Computed values

- CuPtF$_{6}$ (No. 2): r2SCAN+U E$_{form}$ -1.7 eV per atom